{"formula": "Al3GaP2As2", "sg": "R3m", "xc": "GGA-PBE", "remark": "doubtful: the cell and its end members may not have kept one structure", "alloy formation enthalpy from the R3m parent compounds Al₂PAs and Ga₂PAs [meV atom⁻¹]": 5.164}